Al3Ni in Pm-3m, (111)-oriented surface, slab thickness = 13.3 Å | MACE-MPA-0 (machine-learned potential) | surface formation energy 0.66 J/m2
alpha-Rh2O3, (0001)-oriented surface, slab thickness = 6.9 Å | PET-MAD-S 1.6+D3(BJ) (machine-learned potential) | surface formation energy 1.97 J/m2
Hf3ZrO8 in P-4m2, V(Hf)⁰ (site 2 of 2), 48-atom simulation cell, with respect to the elemental phases | r²SCAN (remark: doubtful: it includes the strain energy of another functional's geometry) | formation energy E_f 17.15 eV
Nb2W3 in I4/mmm | r²SCAN | density of states within about 0.4 eV of the Fermi energy 0.533 states/eV per atom
SiGe in R3m, V(Ge)⁰ (next to 1 Ge and 3 Si), biaxially strained by +2.4% in the (0001) plane ({111} in cubic notation), cell of 32 atoms, silicon-rich conditions | LDA | formation energy E_f 3.64 eV
MgCdZn4O6 in P1, Mn(Zn) (site 4 of 4), 1 in every 8 substituted | GGA-PBEsol | substitution energy E_sub 0.47 eV
PtPdTe4 in P2_1/c | GGA-PBEsol | unit-cell parameter a 6.598 Å | unit-cell edge length b 6.587 Å | unit-cell edge length c 6.567 Å | density 9.449 g/cc | average nearest-neighbour interatomic distance 2.705 Å | angle between the a and c axes of the conventional cell 90.84 °
Mg3Zn2O5 in R-3m, Al substituting for Zn, 1 in 14 | GGA-PBEsol (remark: doubtful) | substitution energy E_sub -1.92 eV
SnGeSe4, In substituting for Ge in a sheet, 16.7% In | LDA | WF 6.07 eV
LiPd5PtCd in P4/mmm | GGA-PBEsol | unit-cell parameter a 3.912 Å | unit-cell edge length c 7.689 Å | density 11.94 g/cc | average nearest-neighbour interatomic distance 2.702 Å | mean Pt–neighbor distance (12 nearest neighbors) 2.710 Å | mean Pd–neighbor distance (12 nearest neighbors) 2.759 Å
AgSbBr4 in P2/m, nanosheet, 2L | PBE+D3(BJ) | ionization potential 6.02 eV
Ni2SSe in P-6m2, (11-20)-oriented surface, slab thickness = 5.3 Å | GGA-PBEsol | density of states within about 0.2 eV of the Fermi energy 0.753 states/eV per atom
Ga5As3Sb2 in Cm, neutral As vacancy (site 3 of 3), 30-atom cell, from the pure elements | SevenNet-0+D3(BJ) (machine-learned potential) | formation energy E_f 1.60 eV
TaW2Mo2 in Fmm2 | PET-OMAD-S (machine-learned potential) (remark: without LO-TO splitting) | top zone-centre optical mode 240 1/cm
cubic antiperovskite Ca3SnO, V(Ca)⁰, 35-atom simulation cell, with respect to the elemental phases | PBE+D3(BJ) (remark: doubtful: it includes the strain energy of another functional's geometry) | formation energy E_f 2.53 eV
ZrSi, film, in (010) orientation,, thickness ≈ 8 Å | PBE+SOC | density of states within about 0.2 eV of the Fermi energy 0.476 states/eV per atom